crystal  space group  functional  result  expt.
rhombohedral CrSc₃Na₃Te₈  R-3m, rhombohedral  r²SCAN+rVV10  mean Bader charge (Na) 0.85 e; mean Bader charge (Sc) 1.69 e; mean Bader charge (Cr) 1.05 e; mean Bader charge (Te) -1.08 e  -
tetragonal AuPt₂Sc  P4/mmm, tetragonal  DFT-r2SCAN  bulk modulus 197 GPa  -
monoclinic Pu₂PaThAs₄  P2/m, monoclinic  r²SCAN+rVV10  net moment 0.00 μB per atom  -
tetragonal SnRhNiMn  I-4m2, tetragonal  DFT-r2SCAN  electrons per atom (filled shells, Mn 3d) 5.6; band centre from the Fermi level (filled shells, Mn 3d) -3.09 eV; electrons per atom (filled shells, Ni 3d) 8.9; band centre from the Fermi level (filled shells, Ni 3d) -2.19 eV; electrons per atom (filled shells, Rh 4d) 8.5; band centre from the Fermi level (filled shells, Rh 4d) -2.92 eV  -
schneiderhöhnite (Fe₄As₅O₁₃)  -  DFT-HSE06  sizes of the largest moments within atomic spheres (Fe) 4.03 μB; sizes of the largest moments within atomic spheres (O) 0.15 μB  -
orthorhombic Fe₂RbS₃  Cmcm, orthorhombic  DFT-r2SCAN  bulk over shear modulus 1.63; longitudinal sound speed 3.21 km/s; transverse sound speed 1.87 km/s; mean sound speed 2.07 km/s; Debye temperature 213 K; minimum lattice thermal conductivity 0.46 W/(m K)  -
cubic IrNiZrMg  F-43m, cubic  DFT-r2SCAN  wavelength (dip in reflectance) 580 nm; reflectance (dip in reflectance) 36 %  -
orthorhombic Zn₂PdIr₂MgY₃  Amm2, orthorhombic  DFT-r2SCAN  states at the Fermi level per eV per atom of its element (Y 4d) 0.85; states at the Fermi level per eV per atom of its element (Ir 5d) 0.40; states at the Fermi level per eV per atom of its element (Pd 4d) 0.12; states at the Fermi level per eV per atom of its element (Zn 3d) 0.010  -
BaZn2In2  P4/nmm  DFT-r2SCAN  resistivity times mean free path along worst axis 19.8 ×10⁻¹⁶ Ω m²  -
orthorhombic Ba₄B₂ON₄  Cmce, orthorhombic  DFT-r2SCAN  shear modulus 18.2 GPa; Young's modulus 49.5 GPa; Poisson ratio 0.36; density 5.06 g/cm³; hydrostatic bulk modulus 58.6 GPa; universal anisotropy index 2.4  Ba4B2ON4 (orthorhombic): density 5.081 g/cm³ (calculated from X-ray cell)
La2FeInO6  P21/c  r²SCAN+U  volume 13.2 Å³ per atom  -
Rb2Zn5As4  Cmcm  DFT-r2SCAN  field gradient Vzz (Rb) 4.37 ×10²¹ V/m²; field gradient's asymmetry (Rb) 0.34; quadrupole coupling size (Rb) 14.1 MHz; highest NQR line (Rb) 7.19 MHz  -
orthorhombic UMnRbS₃  Cmcm, orthorhombic  r²SCAN+rVV10  states at the Fermi level per eV per atom of its element (Mn 3d) 0.23; states at the Fermi level per eV per atom of its element (U 6d) 0.30; states at the Fermi level per eV per atom of its element (U 5f) 0.55; states at the Fermi level per eV per atom of its element (S 3p) 0.032  -
orthorhombic Hg₂Co₂O₂(SO₄)₂·H₂O  Pbcm, orthorhombic  r²SCAN+U  energy of formation -1.29 eV per atom  -
rhombohedral Ga₂Au₂Mg₂Ba  R-3m, rhombohedral  DFT-r2SCAN  permittivity at 633 nm (ε1) -4.4; permittivity at 633 nm (ε2) 12  -
monoclinic Y₁₅GdO₂₄  C2, monoclinic  DFT-r2SCAN  magnetisation 0.14 T  -